DFT results

| crystal | space group | system | functional | mean electronic relative permittivity | long-wavelength refractive index (mean over directions) |
|---|---|---|---|---|---|
| silver fluoroborate (AgBF4) | Cmcm, orthorhombic | in the NaBF4 lattice | r2SCAN | 2.246 | 1.499 |